crystal  functional  remark  result
ThN(111) grown on Mg(0001)  r2SCAN+rVV10  -  ideal work of separation (W_sep) 1.59 J/m²; shortest interatomic distance across the interface 2.08 angstrom; work function difference (ThN minus Mg) 0.802 eV
Ti3SiC2(0001) grown on CoSi2(110)  r2SCAN+rVV10  -  ideal work of separation (W_sep) 4.82 J/m²; shortest interatomic distance across the interface 2.31 angstrom; work function difference (Ti3SiC2 minus CoSi2) -0.179 eV
BAsO4(100) grown on InGaP2(112) [zincblende (110)]  r2SCAN+rVV10  -  ideal work of separation (W_sep) 0.559 J/m²; shortest interatomic distance across the interface 1.57 angstrom; interface dipole potential 0.626 eV
LiPd(10-10) grown on Ir3Si4(100)  r2SCAN+rVV10  -  ideal work of separation (W_sep) 3.37 J/m²; shortest interatomic distance across the interface 2.32 angstrom; work function difference (LiPd minus Ir3Si4) -0.0786 eV
Fm-3m SrO(100) on F-43m InAs(110)  r2SCAN+rVV10  -  ideal work of separation (W_sep) 0.499 J/m²; shortest interatomic distance across the interface 2.22 angstrom; interface dipole potential -2.39 eV
SrZnF4(112) grown on YF3(101)  r2SCAN+rVV10  -  ideal work of separation (W_sep) 1.01 J/m²; shortest interatomic distance across the interface 1.94 angstrom; interface dipole potential -0.179 eV
CoNiSe4 homobilayer  r2SCAN+rVV10  this method failed a lab check: work of separation  work of adhesion (Wad) 0.653 J/m²
Pt(100) grown on ZrOS(100), lattice match 3  r2SCAN+rVV10  this method failed a lab check: work of separation  ideal work of separation (W_sep) 2.70 J/m²